α-cristobalite SiO2(101) with 4.9 single silanols per nm², band of the Hf-Cl stretch of Cl bonded to Hf (one mode per cell) at the reacting site after the step Hf-O-H* + HfCl4 → Hf-O-HfCl3* + HCl (earlier: HfCl4 binds at O-H and loses Cl as HCl, then H2O replaces the grafted group's Cl with OH, releasing HCl (three times)), 1.6 nm² cell
functional: r2SCAN+rVV10
remark: not checked against measurements; the product may have lower forms; less sure, as it couples to atoms that were held
out-of-plane IR intensity per cell: 0.4 km/mol

Si(001)-2×1 with adsorbed H on all spectator sites, band of the Si-H stretch of SiH2 bonded to two Si (the lower in wavenumber of 2 such; one mode per cell) at the reacting site before the step Cl* + H* → HCl(g) (with one atom from each of two neighbouring top atoms that aren't dimerised (SiH-Cl and SiH-H); each site atom also has an outer H), lateral cell size 2.4 nm²
functional: rev-vdW-DF2
remark: not checked against measurements
out-of-plane IR intensity per cell: 2.9 km/mol